{"compound": "K-dawsonite (KAl(CO3)(OH)2)", "method": "r2SCAN", "phonon contribution to the Helmholtz free energy (T = 50 K) [meV/atom]": 140, "phonon contribution to the Helmholtz free energy (T = 100 K) [meV/atom]": 139, "phonon contribution to the Helmholtz free energy (T = 200 K) [meV/atom]": 132, "phonon contribution to the Helmholtz free energy (T = 298 K) [meV/atom]": 120, "phonon contribution to the Helmholtz free energy (T = 600 K) [meV/atom]": 55, "phonon contribution to the Helmholtz free energy (T = 1000 K) [meV/atom]": -78}
{"compound": "linarite (PbCuSO6H2)", "method": "r2SCAN+rVV10", "average frequency weighted by the Pb partial VDOS [cm-1]": 69, "average frequency weighted by the Cu partial VDOS [cm-1]": 212, "average frequency weighted by the H partial VDOS [cm-1]": 1673, "average frequency weighted by the S partial VDOS [cm-1]": 663, "average frequency weighted by the O partial VDOS [cm-1]": 476}
{"compound": "Ba2AgBi", "space_group": "Fm-3m", "system": "electrons", "method": "r2SCAN + SOC", "remark": "The undoped crystal's own electrons and holes change the coefficient by 10 μV/K or more up to 10¹⁸ per cm³ at 300 K, up to 10¹⁹ at 600 K and up to 10²⁰ at 900 K, and the second set's often at heavier doping and lower temperature too. Those values hang on the gap, and on giving electrons and holes the same relaxation time. r2SCAN usually makes a gap too narrow. HSE06 gives these bands a gap of 0.23 eV", "300 K Seebeck coefficient when doped to 1e+18 carriers per cubic centimeter [μV/K]": -406, "300 K Seebeck coefficient when doped to 1e+19 carriers per cubic centimeter [μV/K]": -277, "300 K Seebeck coefficient when doped to 1e+20 carriers per cubic centimeter [μV/K]": -109, "300 K Seebeck coefficient when doped to 1e+21 carriers per cubic centimeter [μV/K]": -23}
{"compound": "orthorhombic CdRbCl3", "space_group": "Pnma, orthorhombic", "method": "r2SCAN+rVV10", "upper limit of the phonon spectrum [cm-1]": 258, "average phonon frequency [cm-1]": 129, "Debye temperature θD from the average phonon frequency [K]": 248, "largest frequency gap in the phonon band structure [cm-1]": 10, "zero-point energy [meV/atom]": 24.0, "specific heat at constant volume at 298 K [J/g·K]": 0.394}